Calculated properties

1. HfZrS2Se2 [Pm], neutral H interstitial, 24-atom cell, from the pure elements: r2SCAN+D3(BJ) defect formation energy 0.89 eV
2. HfSn, film, in (11-20) orientation,, slab thickness of about 8 Å: DFT (LDA) electronic density of states near the Fermi level (within about 0.2 eV) 0.515 states/eV per atom
3. Cu3AgBr4 [P-42m, No. 111], V_Ag^0 center, -2% biaxial epitaxial strain on (001) (ordered-phase indexing), 32-atom simulation cell: DFT (PBE) calculated largest gap near E_F 0.705 eV, calculated gap between the highest occupied and lowest unoccupied levels 0.000 eV
4. Ti3CN2(010) slab [Immm, No. 71], 6.3 Å thin film: MACE-MPA-0 (machine-learned potential) surface energy γ 1.74 J m⁻²
5. Y2CuGa8 [Cmmm], Al substituting for Ga (site 2 of 3), 1 in 24: DFT (r2SCAN) electronic density of states near the Fermi level (within about 0.4 eV) 0.326 states/eV per atom
6. L12 Ag3Au: DFT (r2SCAN) bulk modulus 115 GPa
7. V2RuFe [P4/mmm, No. 123]: DFT (PBEsol) (remark: without LO-TO splitting) highest optical phonon frequency at Γ 302 cm-1
8. TiTaSi4(010) slab [Amm2, No. 38], 7.1 Å thin film: DFT (PBEsol) average distance from each atom to its closest neighbor 2.467 angstrom, film thickness (nucleus to nucleus) 5.808 angstrom, shortest interatomic distance 2.367 angstrom
9. Hf2ZrSeS5, sheet: DFT (PBEsol) EA 5.23 eV
10. Zn2SeTe [P3m1, No. 156]: PET-OMAD-S (machine-learned potential) (remark: without LO-TO splitting) highest optical phonon frequency at Γ 210 cm-1
11. TaTi3Si3Ge [Pmm2, No. 25], -1.2% biaxial strain in the (001) plane, indexed on the ordered cell: DFT (PBEsol) lattice parameter a 3.533 angstrom, b lattice parameter 4.367 angstrom, lattice parameter c 7.607 angstrom
12. VCo2NiSi2(100) slab [Pmn21, No. 31], 5.4 Å thin film: DFT (PBE) surface energy γ 2.29 J m⁻²
13. LaAlO3 [Imma], Ca substituting for La, 25% Ca: DFT (r2SCAN) lattice parameter a 5.327 angstrom, b lattice parameter 7.551 angstrom, lattice parameter c 5.332 angstrom, mean distance between the dopant and its 12 nearest neighbours 2.675 angstrom, change in cell volume per atom -1.431 %
14. Pt4S2Se3Te3 [P3m1]: DFT (LDA) electronic density of states near the Fermi level (within about 0.4 eV) 0.329 states/eV per atom
15. TiSSe [P-3m1, No. 164], V_Se^0 center, 24-atom supercell: GFN1-xTB (tight binding) (remark: doubtful: it relaxed to a cell whose proportions differ from the given one's by over 8%) electronic density of states near the Fermi level (within about 0.4 eV) 0.905 states/eV per atom
16. Cu4BiP3S4 [Pm]: DFT (PBE) (remark: doubtful: it includes the strain energy of another functional's geometry) formation energy per atom -0.15 eV/atom
17. vacancy-ordered double perovskite cesium chlorostannate(111) slab [Fm-3m, No. 225], 18.6 Å thin film: PET-OMAD-S+D3(BJ) (machine-learned potential) surface energy γ 0.20 J m⁻²
18. RuNiAgAl2 [I4mm, No. 107], Pt_Ag center, 1/5 substitution: DFT (PBEsol) ΔE_sub -1.09 eV
19. GaAl2P3 [Imm2], (010) surface, 11.6 Å film: HSE06@PBE calculated minimum direct energy gap 2.517 eV
20. WMoTe4 [Pmmn, No. 59], 2D slab, 4-layer slab: rVV10 average distance from each atom to its closest neighbor 2.765 angstrom, distance between the outermost atomic planes 25.03 angstrom, average layer-to-layer distance 7.124 angstrom
21. antiperovskite Ni3CdC, Al_Cd center, 1/8 substitution: DFT (PBEsol) (remark: doubtful) electronic density of states near the Fermi level (within about 0.4 eV) 0.602 states/eV per atom
22. Ga2AlPAs2(100) slab [I-4m2, No. 119], 4.0 Å thin film: revPBE+D3 (remark: doubtful: it includes the strain energy of another functional's geometry) surface energy γ 0.81 J m⁻²
23. Mg2ZnO3(010) slab [Immm, No. 71], 8.5 Å thin film: PBEsol+D3(BJ) valence band maximum below the vacuum level 4.93 eV
24. KScBr4 [Cmmm]: hybrid DFT (HSE06) calculated minimum direct energy gap 3.782 eV